Computed values

When orthorhombic W₂TiMoSe₈ (space group Pmm2) (+2% biaxial strain in (010), no Poisson relaxation) is calculated with r2SCAN+D3(BJ), the ⟨d_NN⟩ is 2.544 Å, the shortest center-to-vertex distance in the W coordination polyhedron is 2.534 Å and the longest center-to-vertex distance in the W coordination polyhedron is 2.550 Å.
When WC-type NbN (space group P6̄m2) (-2.4% biaxial strain in (101̄0), no Poisson relaxation) is calculated with GGA-PBE, the ⟨d_NN⟩ is 2.192 Å, the shortest center-to-vertex distance in the Nb coordination polyhedron is 2.192 Å and the longest center-to-vertex distance in the Nb coordination polyhedron is 2.207 Å.
When Ba2RuPbO6 (space group P4/mmm) (+3.6% uniaxial strain along [100], other dimensions held) is calculated with GGA-PBEsol, the ⟨d_NN⟩ is 2.207 Å, the shortest center-to-vertex distance in the Ba coordination polyhedron is 2.879 Å and the longest center-to-vertex distance in the Ba coordination polyhedron is 3.100 Å.
We ran GGA-PBEsol on trigonal HfW₂Mo₃N₆ (space group P3̄m1) (+2.25% biaxial strain in (112̄0), no Poisson relaxation) and found that its ⟨d_NN⟩ is 2.198 Å, its shortest center-to-vertex distance in the N coordination polyhedron is 2.183 Å and its longest center-to-vertex distance in the N coordination polyhedron is 2.292 Å.
We ran GGA-PBEsol on MgZnO2 (space group P4/mmm) (+3% uniaxial strain along [110], other dimensions held) and found that its ⟨d_NN⟩ is 2.119 Å, its shortest center-to-vertex distance in the Zn coordination polyhedron is 2.119 Å and its longest center-to-vertex distance in the Zn coordination polyhedron is 2.188 Å.
We ran r2SCAN meta-GGA on RhSn (space group P213) (+1% uniaxial strain along [110], other dimensions held) and found that its ⟨d_NN⟩ is 2.699 Å, its shortest center-to-vertex distance in the Rh coordination polyhedron is 2.695 Å and its longest center-to-vertex distance in the Rh coordination polyhedron is 3.203 Å.
When hexagonal MoReSe₄ (space group P6̄m2) (cell parameters taken from MoReS₄) is calculated with rVV10, the ⟨d_NN⟩ is 2.536 Å and the average Se-site bond length (3 nearest neighbors) is 2.536 Å.
We ran GGA-PBE on monoclinic HfSi₃O₈ (space group C2) (+1.6% [001] uniaxial strain, lateral dimensions fixed) and found that its ⟨d_NN⟩ is 1.653 Å, its shortest center-to-vertex distance in the Hf coordination polyhedron is 1.934 Å and its longest center-to-vertex distance in the Hf coordination polyhedron is 1.943 Å.
When orthorhombic Cd₃SSeTe (space group Imm2) (cell parameters taken from Hg₃SSeTe) is calculated with r2SCAN meta-GGA, the ⟨d_NN⟩ is 2.667 Å and the average Cd-site bond length (4 nearest neighbors) is 2.704 Å.
We ran GGA-PBE on a sheet of Bi2Se3 (+1% biaxial strain in its plane) and found that its ⟨d_NN⟩ is 2.931 Å, its thickness between the outermost atoms is 6.965 Å, its shortest center-to-vertex distance in the Se coordination polyhedron is 2.885 Å and its longest center-to-vertex distance in the Se coordination polyhedron is 3.114 Å.
When orthorhombic ordered AlP₀.₂₅As₀.₇₅ (space group Pmm2) (-2.4% biaxial strain in (001), no Poisson relaxation) is calculated with GGA-PBEsol, the ⟨d_NN⟩ is 2.381 Å, the shortest center-to-vertex distance in the P coordination polyhedron is 2.346 Å and the longest center-to-vertex distance in the P coordination polyhedron is 2.356 Å.
We ran GGA-PBEsol on Sc2Ti2O7 (space group C2/m) (+1.5% uniaxial strain along [100], other dimensions held) and found that its ⟨d_NN⟩ is 1.878 Å, its shortest center-to-vertex distance in the Sc coordination polyhedron is 2.057 Å and its longest center-to-vertex distance in the Sc coordination polyhedron is 2.181 Å.